DFT results

We ran r²SCAN+rVV10 on tetragonal BiHgIO2 (space group #99) and found that its crystallographic density Dx is 8.14 g/cm^3 and its crystal binding energy relative to isolated atoms is 2.87 eV/atom.
When rhombohedral Co11Lu2Zn6 (space group #166) is calculated with r2SCAN, the net magnetic moment μ is 0.95 Bohr magnetons per atom.
We ran PBE+U on MnSnF4 (space group I41md) and found that its heat of formation is -2.74 eV/atom.
When tetragonal Ge4NaOs (space group #140) (spin-restricted) is calculated with r2SCAN, the heat of formation is 0.02 eV/atom.